DFT results

compound; symmetry; functional; average volume per atom [A^3/atom]
orthorhombic intermetallic Ti₆Co₅Pd; Immm; MACE-MPA-0 (machine-learned potential); 14